DFT (r2SCAN) run on moly disilicide (I4/mmm), unsupported Ø 1.26 nm nanowire with [100] axial orientation, made, wire stoichiometry Mo₁₀Si₂₀, 30-atom 1D unit cell, axial current, 300 K, resolved by projection on spheres around the atoms finished: share of the ballistic conductance (on the undercoordinated atoms) = 87.0 %
DFT (r2SCAN) run on wolfram (Im-3m), freestanding (111) thin film (t = 1.83 nm), 20-layer slab at 300 K, current in the [10-1] direction, from site projections within atomic spheres finished: share of the ballistic conductance (layer 1 from the top) = 9.1 %, share of the ballistic conductance (layer 2 from the top) = 4.8 %, share of the ballistic conductance (layer 3 from the top) = 7.9 %, share of the ballistic conductance (layer 4 from the top) = 4.5 %, share of the ballistic conductance (layer 5 from the top) = 3.3 %, share of the ballistic conductance (layer 6 from the top) = 4.3 %